DFT results

| Compound | Symmetry | Theory | Result |
|---|---|---|---|
| ZnPt$_{2}$PdSc$_{2}$ | Ibam | r2SCAN | number of electrons in occupied 3d states per Sc atom 1.7; mean energy of the filled scandium 3d states measured from the Fermi level -2.61 eV; number of electrons in occupied 4d states per Pd atom 9.4; mean energy of the filled palladium 4d states measured from the Fermi level -2.98 eV; number of electrons in occupied 5d states per Pt atom 9.1; mean energy of the filled platinum 5d states measured from the Fermi level -3.67 eV |
| Sn$_{3}$MgLa$_{5}$ | P6$_{3}$/mcm | r2SCAN | number of electrons in occupied 5d states per La atom 2.2; mean energy of the filled lanthanum 5d states measured from the Fermi level -1.49 eV; number of electrons in occupied 4f states per La atom 0.1; mean energy of the filled lanthanum 4f states measured from the Fermi level -1.02 eV; number of electrons in occupied 5s states per Sn atom 1.4; mean energy of the filled tin 5s states measured from the Fermi level -6.94 eV |
| Tl2MnHf2S6 | C2/m | r2SCAN | number of electrons in occupied 3p states per S atom 4.7; mean energy of the filled sulfur 3p states measured from the valence band edge -2.77 eV |
| ZnCuPdMg$_{3}$Y$_{3}$ | P$\bar{6}$ | r2SCAN | number of electrons in occupied 4d states per Y atom 2.4; mean energy of the filled yttrium 4d states measured from the Fermi level -1.66 eV; number of electrons in occupied 4d states per Pd atom 9.3; mean energy of the filled palladium 4d states measured from the Fermi level -3.48 eV; number of electrons in occupied 3d states per Cu atom 9.8; mean energy of the filled copper 3d states measured from the Fermi level -3.12 eV |
| Ga$_{3}$Co$_{2}$ | P$\bar{3}$m1 | r2SCAN | number of electrons in occupied 3d states per Co atom 8.0; mean energy of the filled cobalt 3d states measured from the Fermi level -1.68 eV; number of electrons in occupied 4s states per Ga atom 1.1; mean energy of the filled gallium 4s states measured from the Fermi level -7.00 eV; number of electrons in occupied 4p states per Ga atom 2.2; mean energy of the filled gallium 4p states measured from the Fermi level -3.96 eV |
| Ce3EuO4Br4 | P4mm | r²SCAN+rVV10 | number of electrons in occupied 4f states per Eu atom 6.6; mean energy of the filled europium 4f states measured from the Fermi level -0.65 eV; number of electrons in occupied 2p states per O atom 4.7; mean energy of the filled oxygen 2p states measured from the Fermi level -4.19 eV; number of electrons in occupied 4p states per Br atom 5.4; mean energy of the filled bromine 4p states measured from the Fermi level -3.97 eV |
| BaZnInBi2 | C2/m | r²SCAN+rVV10 | number of electrons in occupied 5p states per In atom 2.0; number of electrons in occupied 6s states per Bi atom 1.8; mean energy of the filled bismuth 6s states measured from the Fermi level -10.99 eV; number of electrons in occupied 6p states per Bi atom 4.0; mean energy of the filled bismuth 6p states measured from the Fermi level -2.56 eV |
| BiIn$_{4}$Mg | Cmcm | r2SCAN | number of electrons in occupied 5s states per In atom 1.3; mean energy of the filled indium 5s states measured from the Fermi level -4.95 eV; number of electrons in occupied 5p states per In atom 2.0; mean energy of the filled indium 5p states measured from the Fermi level -3.28 eV; number of electrons in occupied 6s states per Bi atom 1.8; mean energy of the filled bismuth 6s states measured from the Fermi level -10.69 eV |
| PdHoLaTe$_{3}$ | P2$_{1}$/m | r²SCAN+rVV10 | number of electrons in occupied 5d states per La atom 2.0; number of electrons in occupied 4f states per La atom 0.2; mean energy of the filled lanthanum 4f states measured from the Fermi level -2.01 eV; number of electrons in occupied 5d states per Ho atom 2.0; number of electrons in occupied 4d states per Pd atom 9.4; mean energy of the filled palladium 4d states measured from the Fermi level -2.46 eV |
| TlBiMnBr6 | P-31c | r²SCAN+U+rVV10 | number of electrons in occupied 3d states per Mn atom 5.2; mean energy of the filled manganese 3d states measured from the valence band edge -3.26 eV; number of electrons in occupied 4p states per Br atom 5.4; mean energy of the filled bromine 4p states measured from the valence band edge -1.94 eV |
| CoBiSe | P2$_{1}$3 | r2SCAN | number of electrons in occupied 4p states per Se atom 4.5; mean energy of the filled selenium 4p states measured from the valence band edge -3.83 eV |
| C$_{6}$H$_{2}$O$_{2}$N$_{2}$Cl$_{2}$ | P$\bar{1}$ | r²SCAN+rVV10 | number of electrons in occupied 2p states per N atom 2.4; mean energy of the filled nitrogen 2p states measured from the valence band edge -5.38 eV; number of electrons in occupied 3p states per Cl atom 5.0; mean energy of the filled chlorine 3p states measured from the valence band edge -3.55 eV |
| PuFe2Si2 | C2/m | r2SCAN | number of electrons in occupied 3p states per Si atom 2.9; mean energy of the filled silicon 3p states measured from the Fermi level -3.26 eV |
| La3Zn2Si3 | Cmcm | r2SCAN | number of electrons in occupied 3p states per Si atom 3.2; mean energy of the filled silicon 3p states measured from the Fermi level -2.49 eV |
| Fe$_{5}$MnGe$_{3}$ | P$\bar{3}$1m | r2SCAN | number of electrons in occupied 4p states per Ge atom 3.2; mean energy of the filled germanium 4p states measured from the Fermi level -4.52 eV |
| GaTi$_{3}$ | Pmmn | r2SCAN | number of electrons in occupied 3d states per Ti atom 2.9; mean energy of the filled titanium 3d states measured from the Fermi level -1.30 eV; number of electrons in occupied 4s states per Ga atom 1.2; mean energy of the filled gallium 4s states measured from the Fermi level -6.92 eV; number of electrons in occupied 4p states per Ga atom 2.8; mean energy of the filled gallium 4p states measured from the Fermi level -2.54 eV |
| CuSbOS | Pbcm | r2SCAN | number of electrons in occupied 2p states per O atom 5.0; mean energy of the filled oxygen 2p states measured from the valence band edge -5.70 eV; number of electrons in occupied 3p states per S atom 4.8; mean energy of the filled sulfur 3p states measured from the valence band edge -3.98 eV |
| Pd$_{3}$Zr | P6$_{3}$/mmc | r2SCAN | number of electrons in occupied 4d states per Zr atom 2.8; mean energy of the filled zirconium 4d states measured from the Fermi level -3.18 eV; number of electrons in occupied 4d states per Pd atom 9.3; mean energy of the filled palladium 4d states measured from the Fermi level -3.43 eV |
| V$_{6}$P$_{7}$O$_{24}$ | P2$_{1}$/m | r²SCAN+U | number of electrons in occupied 3d states per V atom 3.3; mean energy of the filled vanadium 3d states measured from the Fermi level -1.22 eV; number of electrons in occupied 3p states per P atom 0.9; mean energy of the filled phosphorus 3p states measured from the Fermi level -7.96 eV; number of electrons in occupied 2p states per O atom 4.8; mean energy of the filled oxygen 2p states measured from the Fermi level -5.85 eV |
| AlAuCu$_{6}$ | P$\bar{6}$m2 | r2SCAN | number of electrons in occupied 3d states per Cu atom 9.8; mean energy of the filled copper 3d states measured from the Fermi level -3.10 eV; number of electrons in occupied 5d states per Au atom 9.7; mean energy of the filled gold 5d states measured from the Fermi level -5.24 eV; number of electrons in occupied 3p states per Al atom 2.8; mean energy of the filled aluminum 3p states measured from the Fermi level -3.92 eV |
| NbZr$_{4}$N$_{4}$ | I4/m | r2SCAN | number of electrons in occupied 4d states per Zr atom 2.6; mean energy of the filled zirconium 4d states measured from the Fermi level -3.55 eV; number of electrons in occupied 4d states per Nb atom 3.8; mean energy of the filled niobium 4d states measured from the Fermi level -2.45 eV; number of electrons in occupied 2p states per N atom 4.1; mean energy of the filled nitrogen 2p states measured from the Fermi level -5.24 eV |
| RhCaGe | P4/nmm | r2SCAN | number of electrons in occupied 4d states per Rh atom 8.5; mean energy of the filled rhodium 4d states measured from the Fermi level -3.02 eV; number of electrons in occupied 4s states per Ge atom 1.5; mean energy of the filled germanium 4s states measured from the Fermi level -9.20 eV; number of electrons in occupied 4p states per Ge atom 3.3; mean energy of the filled germanium 4p states measured from the Fermi level -3.20 eV |
| FeCo | Imma | r2SCAN | number of electrons in occupied 3d states per Fe atom 6.7; mean energy of the filled iron 3d states measured from the Fermi level -3.19 eV; number of electrons in occupied 3d states per Co atom 7.7; mean energy of the filled cobalt 3d states measured from the Fermi level -3.01 eV |
| Pd$_{6}$La$_{2}$Sb | C2/m | r2SCAN | number of electrons in occupied 5s states per Sb atom 1.5; mean energy of the filled antimony 5s states measured from the Fermi level -10.29 eV; number of electrons in occupied 5p states per Sb atom 3.4; mean energy of the filled antimony 5p states measured from the Fermi level -3.81 eV |
| BaCm(PO$_{4}$)$_{2}$ | C2/c | r2SCAN | number of electrons in occupied 5p states per Ba atom 6.0; mean energy of the filled barium 5p states measured from the Fermi level -10.24 eV; Cm 6d electron count per atom (filled states) 1.2; mean energy of the occupied curium 6d states measured from E$_{F}$ -3.66 eV; Cm 5f electron count per atom (filled states) 6.9; mean energy of the occupied curium 5f states measured from E$_{F}$ -1.47 eV |
| ZnAu$_{2}$Ag$_{2}$ | C2/c | r2SCAN | number of electrons in occupied 4d states per Ag atom 9.9; mean energy of the filled silver 4d states measured from the Fermi level -4.86 eV; number of electrons in occupied 5d states per Au atom 9.8; mean energy of the filled gold 5d states measured from the Fermi level -4.56 eV; number of electrons in occupied 3d states per Zn atom 10; mean energy of the filled zinc 3d states measured from the Fermi level -7.68 eV |
| Zn$_{5}$Ni$_{6}$Mn | Cmmm | r2SCAN | number of electrons in occupied 3d states per Mn atom 5.7; mean energy of the filled manganese 3d states measured from the Fermi level -2.89 eV; number of electrons in occupied 3d states per Ni atom 9.0; mean energy of the filled nickel 3d states measured from the Fermi level -1.81 eV; number of electrons in occupied 3d states per Zn atom 10; mean energy of the filled zinc 3d states measured from the Fermi level -7.39 eV |
| BiOF | Pnma | r2SCAN | number of electrons in occupied 6s states per Bi atom 1.8; mean energy of the filled bismuth 6s states measured from the valence band edge -7.79 eV; number of electrons in occupied 6p states per Bi atom 1.2; mean energy of the filled bismuth 6p states measured from the valence band edge -3.34 eV; number of electrons in occupied 2p states per O atom 5.0; mean energy of the filled oxygen 2p states measured from the valence band edge -1.93 eV |
| Y11Mg9Zn4 | Cmmm | r2SCAN | number of electrons in occupied 4d states per Y atom 2.5; mean energy of the filled yttrium 4d states measured from the Fermi level -1.22 eV; number of electrons in occupied 3d states per Zn atom 9.9; mean energy of the filled zinc 3d states measured from the Fermi level -7.26 eV |
| Ba6Sr2Pd | Fm-3m | r2SCAN | number of electrons in occupied 5p states per Ba atom 6.0; mean energy of the filled barium 5p states measured from the Fermi level -14.66 eV; number of electrons in occupied 4d states per Pd atom 9.7; mean energy of the filled palladium 4d states measured from the Fermi level -3.20 eV |
| PbRbIF$_{2}$ | Cmcm | r2SCAN | number of electrons in occupied 4p states per Rb atom 6.0; mean energy of the filled rubidium 4p states measured from the valence band edge -9.20 eV; number of electrons in occupied 6s states per Pb atom 1.9; mean energy of the filled lead 6s states measured from the valence band edge -5.98 eV; number of electrons in occupied 6p states per Pb atom 0.9; mean energy of the filled lead 6p states measured from the valence band edge -3.38 eV |
| Cs2Li2SrBr6 | C2/m | r²SCAN+rVV10 | number of electrons in occupied 5p states per Cs atom 6.0; mean energy of the filled cesium 5p states measured from the valence band edge -6.46 eV; number of electrons in occupied 4p states per Br atom 5.8; mean energy of the filled bromine 4p states measured from the valence band edge -0.89 eV |